{"compound": "Na4LiI5", "space_group": "Immm", "method": "r2SCAN+D4", "volume [Å³/atom]": 32.0}
{"compound": "BaCuBiSe3(010) surface", "space_group": "P2_1/m", "system": "10.4 Å thick film", "method": "hybrid DFT (HSE06)", "theoretical smallest direct gap [eV]": 1.626}